| crystal | symmetry | method | V_zz(Au) [×10²¹ V/m²] | Au quadrupolar asymmetry parameter η_Q | Au quadrupolar coupling constant C_Q (absolute value) [MHz] | maximum gold nuclear quadrupole resonance (NQR) frequency [MHz] |
|---|---|---|---|---|---|---|
| CsRb2Au3P2 | R-3m | r2SCAN+rVV10 | -56.8 | 0.06 | 751 | 376 |